DFT results

## Cu substituting for Ni at the NiAl(110)/Ta-terminated WC-type TaN(0001) coincidence interface, 1 solute per 1.51 nm², 13:20 surface unit cell match, twist angle 16.1°, TaN strain 1.5% and -0.6%
PBEsol results
remark: the same calculation in r2SCAN missed its lab check; an idealized interface, with no sites tried inside the TaN; the conductor would break within itself first
Rice-Wang change in cleavage work per impurity atom (negative when embrittling), impurity left on the NiAl side of the cleaved interface: -0.17 eV

## Ge solute atom at the Σ3 (111) symmetric tilt grain boundary about [1-10] in fcc Rh, solute concentration at the boundary of 1 atom/0.75 nm²
RPBE results
remark: only its sign in r2SCAN was checked against measurements
Δ(2γ_int) per solute atom in the Rice-Wang model, solute at its most stable site on either fracture surface (negative = embrittling): -0.78 eV

## interstitial O at the coincidence interface of tetragonal MoSi2(110) with O-terminated α-quartz SiO2(0001), 1 solute per 1.59 nm², 9:7 surface unit cell match, twist angle 19°, SiO2 strain 4.4% and 4%
PBEsol results
remark: the same calculation in r2SCAN missed its lab check; an idealized interface, with no sites tried inside the SiO2; the partner has distorted; the fracture surfaces are metastable; the conductor would break within itself first; the bare oxygen-rich face may have a lower form
Rice-Wang change in cleavage work per impurity atom (negative when embrittling), impurity left on the MoSi2 side of the cleaved interface: 0.07 eV

## Ru at the Mo(110)/TaN(0001) coincidence interface with N-terminated WC-type TaN, 1 solute per 1.05 nm², 15:14 surface unit cell match, twist angle 0.4°, TaN strain 1.4% and -0.7%
PBEsol results
remark: the same calculation in r2SCAN missed its lab check; an idealized interface, with no sites tried inside the TaN; the fracture surfaces are metastable
Rice-Wang change in cleavage work per impurity atom (negative when embrittling), impurity left on the TaN side of the cleaved interface: 0.93 eV

## Cu substituting for W at the coincidence interface of tetragonal WSi2(110) with Ta-terminated WC-type TaN(0001), one solute atom per 0.71 nm², matched at 4:9 surface cells, rotated by 0.2°, TaN strained by 3.1% and 2.3%
r²SCAN results
remark: this method missed its lab check; an idealized interface, with no sites tried inside the TaN; the host has moments that may be an artifact; the conductor would break within itself first
Rice-Wang change in cleavage work per impurity atom (negative when embrittling), impurity left on the WSi2 side of the cleaved interface: -0.74 eV
ΔW_sep (solute on the WSi2 fracture surface): -0.17 J/m2

## Ir in bcc Mo at the Σ = 3 symmetric tilt boundary, GB plane (111), rotation axis [1-10], solute concentration at the boundary of 1 atom/0.69 nm²
PBEsol results
remark: only its sign in r2SCAN was checked against measurements
Δ(2γ_int) per solute atom in the Rice-Wang model, solute at its most stable site on either fracture surface (negative = embrittling): 0.54 eV

## O at the Ir(111)/β-Si3N4(0001) coincidence interface, 1 solute per 1.60 nm², 25:3 surface unit cell match, twist angle 30°, Si3N4 strain 3.2% and 3.2%
PBEsol results
remark: the same calculation in r2SCAN missed its lab check; an idealized interface, with no sites tried inside the Si3N4; the fracture surfaces are metastable; includes a transfer of charge that parted faces wouldn't have
Rice-Wang change in cleavage work per impurity atom (negative when embrittling), impurity left on the Si3N4 side of the cleaved interface: 0.71 eV

## Cu in bcc Ta at the Σ = 3 symmetric tilt boundary, GB plane (112), rotation axis [1-10], solute concentration at the boundary of 1 atom/0.80 nm²
PBEsol results
remark: only its sign in r2SCAN was checked against measurements
Δ(2γ_int) per solute atom in the Rice-Wang model, solute at its most stable site on either fracture surface (negative = embrittling): -1.29 eV